anti-CdI2-type Ta₂C, +1.2% shear strain between [11-20] and [1-100] | WC (remark: doubtful) | ⟨vF⟩: 4.034 10⁵ m/s
Sr₂Y [I4/mmm, no. 139], on the lattice of Sr2Ca | OFR2 | ⟨vF⟩: 1.577 10⁵ m/s
CdSnSe₂ [P4/mmm, no. 123] | PBEsol (remark: doubtful) | ⟨vF⟩: 7.303 10⁵ m/s
BiSbAs₂ [R3m, no. 160] | optPBE-vdW (remark: doubtful) | ⟨vF⟩: 4.761 10⁵ m/s